Within DFT-PBE, Al4PN3 (P-43m) is found to have a ΔHf of -0.93 eV atom⁻¹.